Q: What does mBEEF give for the (100) surface of Hg2SeTe in Pmn21 (6.7 Å film)?
A: The ionisation energy is 5.41 eV.

Task: estimate the HSE06 result for the (100) surface of La2Cu2O5 in Pbam (10.8 Å film) (remark: doubtful: it includes the strain energy of another functional's geometry).
Answer: surface energy σ 1.41 J/m^2

Q: What does PET-OMAD-S (machine-learned potential) give for the (11-20) surface of AuInSb in P3m1 (6.1 Å film)?
A: The surface energy σ is 0.56 J/m^2.

Task: estimate the PBEsol result for a neutral H vacancy (9-fold site) in GdH3 in P-3c1 (24-atom cell).
Answer: average outward relaxation of the first-neighbor shell around the defect -0.035 Å and max. displacement of host atoms 0.110 Å

Task: estimate the HSE06 result for Ag2Cu7 in P-31m.
Answer: DOS within ~0.4 eV of E_F 0.258 states/eV per atom

Task: estimate the r2SCAN result for a Si_C center (site 4 of 4) in C8NbTa7 in P2/m (1 in 16).
Answer: length of lattice vector a 5.526 Å, length of lattice vector b 3.189 Å, lattice constant c 10.58 Å, average nearest-neighbor distance at the 6-coordinate dopant site 2.422 Å and relative change in mean atomic volume 3.177 %

Q: What does HSE12 give for the (001) surface of KNaZnO2 in C2/c (6.7 Å film)?
A: The ionisation energy is 4.88 eV.

Q: What does MACE-MPA-0 (machine-learned potential) give for Fe4RuTi5 in P4/mmm?
A: The Hill shear modulus is 102.7 GPa, the Young's modulus E in the Hill approximation is 259.8 GPa, the elastic stiffness coefficient c11 is 359.1 GPa, the elastic stiffness coefficient c12 is 86.35 GPa, the elastic stiffness coefficient c13 is 100.6 GPa and the elastic stiffness coefficient c33 is 366.3 GPa.

Task: estimate the PBEsol result for Sn substituting for Al (site 1 of 2) in In3Al2P5 in Cm (1 in 6) (remark: doubtful).
Answer: net spin magnetisation per cell 0.250 μB and highest spin moment of any atom 0.031 μB

Q: What does PBEsol give for a Nb_Sc center in Ge6Rh7Sc4 in Im-3m (1 in 8)?
A: The substitutional energy is 1.76 eV.

Task: estimate the LDA result for IMgSbSe2(100) in C2/m (13.2 Å film).
Answer: electron affinity (EA) 4.75 eV

Q: What does r2SCAN give for a C_N center (site 1 of 6) in AlInN6Sc4 in Pmm2 (1 in 24)?
A: The net spin magnetisation per cell is 1 μB and the highest spin moment of any atom is 0.421 μB.

Q: What does PBEsol give for a Si_P center (6-fold site) in potassium monophosphide (KP) in P212121 (1 in 16)?
A: The net spin magnetisation per cell is 1 μB and the highest spin moment of any atom is 0.165 μB.

Q: What does HSE06 give for BaSSe5Ta2 in Cm?
A: The average nearest-neighbor distance for sulfur atoms is 2.530 Å and the average nearest-neighbor distance for selenium atoms is 2.424 Å.

Q: What does HSE06+D3 give for a sheet of Sn2SSe3 in R-3m (2 layers)?
A: The electron affinity (EA) is 5.28 eV.

Task: estimate the LDA result for the (100) surface of TiNi2Al5 in I4/mmm (7.8 Å film).
Answer: work function 4.57 eV